[PBEsol ΔSCF on r²SCAN geometries] alpha-aluminium oxide (R-3c, no. 167), C dopant on an Al site paired with a Zn dopant on an Al site, charge 0, atom: Zn with 6 O at 1.91 to 2.19 Å, part of the defect (remark: such values missed their lab check, which had only other elements): Zn 2p core-level binding energy shift relative to substitutional Zn on the Al site in charge state -1 = 0.76 eV
[r²SCAN+rVV10//rev-vdW-DF2] RuF on O/Ru(0001) at an O precoverage of 11.8 atoms/nm², lateral cell area: 1.02 nm² (remark: the same calculation in rev-vdW-DF2 missed its lab check on clean surfaces): formation energy with Ru(s), HF(g) and H2(g) as reference states = 1.30 eV, shift in adsorption energy vs. the clean surface (positive if weaker) = 1.13 eV
[HSE06 ΔSCF] orthorhombic Hf0.5Zr0.5O2(100) slab supported on non-crystalline SiO2, Hf atom (bonded to 7 O at 2.05 to 2.27 Å; 2.7 Å from the defect's centre; 4.0 Å into the orthorhombic Hf0.5Zr0.5O2 from the interface) at interstitial H (charge +1; 4.0 Å into the orthorhombic Hf0.5Zr0.5O2 from the interface) in a stack (remark: atoms' shifts narrowly missed their lab check; one small model of the interface; the alloy is an ordered stand-in; the frozen core made Hf's shifts 21% too large in test molecules): core-level Hf 4f binding-energy shift (relative to the mean line inside the orthorhombic Hf0.5Zr0.5O2 without the defect) = 0.20 eV
[HSE06 on r²SCAN geometries] amorphous oxide with a metal composition of In:Ga:Zn = 2:1:1, O atom (bonded to 3 In and 1 Ga; 2.86 Å from the defect) at an O vacancy (charge 0; the missing O was bonded to 1 In, 1 Ga and 1 Zn; nearest metals Ga at 1.5 Å, In at 1.9 Å, Zn at 2.5 Å, Ga at 3.4 Å and Zn at 3.5 Å) (remark: such values missed their lab check; a learned potential made the glass): ¹⁷O NMR quadrupolar coupling parameter C_Q = 2.07 MHz
[r2SCAN meta-GGA] amorphous oxide with a metal composition of In:Ga:Zn = 1:3:2, O atom (bonded to 1 In and 2 Ga at 1.82 to 2.25 Å), pristine, quenched model 1 (remark: such values missed their lab check; a learned potential made the glass): ¹⁷O NMR quadrupolar coupling parameter C_Q = 4.85 MHz, asymmetry η_Q of the quadrupole coupling tensor = 0.74
[r2SCAN meta-GGA] Σ21 (541)[-111] symmetric tilt grain boundary in CsCl-type RuAl (remark: not checked against measurements): grain boundary energy (γ_gb) = 1.627 J/m2, excess volume per area, ΔV/A = 0.28 angstrom
[ωB97X-D3(BJ)] the product complex of the gas-phase silylation CoCp2 + SiH4 → Co(SiH3)Cp + CpH, doublet: distance between the H and C atoms that become bonded in the reaction = 1.10 angstrom, bond order (Mayer) of the H–C bond formed on going from reactants to products = 0.92
[r²SCAN+rVV10] isolated Co atom on a suspended pristine GaS monolayer (remark: this method missed its lab check): binding energy at the most stable site, relative to the free atom (positive = bound) = 3.43 eV, E_TS (through-sheet penetration, free atom = 0) = -1.49 eV, E_f at the lowest-energy site (μ_Co = bulk Co) = 1.46 eV, saddle-point energy for Co permeation through the sheet, relative to bulk Co = 3.40 eV